First-principles data

## triclinic Ni12PtFeCo4 (space group P-1, no. 2), uniaxially strained by +1% along [100]
MACE-MPA-0 (machine-learned potential) results
average volume per atom: 11 A^3/atom

## trigonal TlSrO6I (space group P312, no. 149), uniaxially strained by -3% along [1-100]
DFT-PBEsol results
strain-induced change in total energy: 4.271 meV atom⁻¹
tension-positive uniaxial stress: -2.865 GPa

## tetragonal InCuPd2 (space group P4/mmm, no. 123)
r2SCAN+SOC results
D(E) averaged from about 0.2 eV below to about 0.2 eV above E_F: 0.208 states/eV per atom
⟨v_F⟩: 6.257 10⁵ m/s

## BaCa3O4 (space group Cmmm), at 4.5 GPa
DFT-PBEsol results
average volume per atom: 15 A^3/atom

## trigonal SnGa2Ir2 (space group P-3m1, no. 164)
PET-OMat-S (machine-learned potential) results
enthalpy of formation: -0.3 eV/atom

## Sc2PbZrO6 (space group R3)
mBJ results
harmonic mean of the directional hole effective masses: 4.767 m_0

## monoclinic VBaAs2O8 (space group C2/m, no. 12), +1% biaxial strain parallel to (001), zero out-of-plane strain
DFT-PBEsol results
D(E) averaged from about 0.4 eV below to about 0.4 eV above E_F: 0.222 states/eV per atom
spin polarization near the Fermi level: 95.95 %
maximum local spin moment: 0.747 μ_B
strain-induced change in total energy: 1.371 meV atom⁻¹
mean biaxial stress (tension positive): 1.729 GPa

## Hg3MgS2Se2 (space group Cmm2)
DFT-HSE06 results
calculated E_g^dir: 0.990 eV
median energy of optical excitations: 4.762 eV

## InAsS (space group C2/m)
r2SCAN+D3(BJ) results
bulk modulus B_0: 21 GPa

## hexagonal Mo6BaKSe6 (space group P-6, no. 174)
DFT-r2SCAN results
density ρ: 6.349 g/cm³
mean NN distance: 2.751 Å
unit-cell edge length a: 9.076 Å
unit-cell parameter c: 4.495 Å
average distance from the Se site to its 4 nearest neighbors: 2.697 Å

## orthorhombic YInS2 (space group Cmme, no. 67)
BEEF-vdW results
D(E) averaged from about 0.2 eV below to about 0.2 eV above E_F: 0.168 states/eV per atom

## rhombohedral Fe3N8 (space group R-3m, no. 166), spin-parallel state
WC results
magnetic moment: 0.3 Bohr magnetons per atom

## tetragonal Ru2ScKO6 (space group P4/mmm, no. 123), pressure: 12 GPa
MACE-MPA-0 (machine-learned potential) results
average volume per atom: 11 A^3/atom

## rhombohedral Al3Cu3Co (space group R3m, no. 160)
DFT-HSE06 results
D(E) averaged from about 0.2 eV below to about 0.2 eV above E_F: 0.249 states/eV per atom
spin polarization near the Fermi level: -20.93 %
maximum local spin moment: 1.779 μ_B

## trigonal Al3Cu5Pt4 (space group P3m1, no. 156), keeping the Ag4Cu5Al3 lattice
DFT-HSE06 results
calculated E_gap: 0.0 eV

## monoclinic HfCs2F4Cl2 (space group C2/m, no. 12)
DFT-PBEsol results
average volume per atom: 25 A^3/atom

## cubic ZnAu2Nb (space group Fm-3m, no. 225)
DFT-PBEsol results
D(E) averaged from about 0.2 eV below to about 0.2 eV above E_F: 0.610 states/eV per atom
⟨v_F⟩: 4.324 10⁵ m/s

## monoclinic CuZnCa2Ba2 (space group Pm, no. 6), keeping the Ba2Ca2ZnCd lattice
DFT (LDA) results
remark: doubtful: it relaxed to a cell whose proportions differ from the given one's by over 8%
D(E) averaged from about 0.2 eV below to about 0.2 eV above E_F: 0.937 states/eV per atom

## hexagonal Al2Mn6ScGe4 (space group P-6m2, no. 187), ISPIN = 1
TASK results
D(E) averaged from about 0.4 eV below to about 0.4 eV above E_F: 1.113 states/eV per atom

## Rh4AuMg3 (space group I41/amd), at 5 GPa
PET-OMAD-S (machine-learned potential) results
average volume per atom: 14 A^3/atom

## monoclinic ReTa4Se10 (space group Cm, no. 8)
r2SCAN+D3(BJ) results
enthalpy of formation: -0.9 eV/atom

## ZrSn2PtSe8 (space group P2/m), at 3 GPa
r2SCAN+D3(BJ) results
average volume per atom: 23 A^3/atom

## hexagonal YGe2 (space group P6/mmm, no. 191)
DFT-r2SCAN results
unit-cell edge length a: 4.369 Å
unit-cell parameter c: 3.913 Å
density ρ: 6.011 g/cm³
mean NN distance: 2.746 Å
minimum distance from Y to any other atom: 3.192 Å
experiment: a = 3.935, c = 4.139 Å (AlB2 type)

## tetragonal Fe2Lu2O3Se2 (space group I4/mmm, no. 139)
DFT-PBEsol results
magnetic moment: 0.7 Bohr magnetons per atom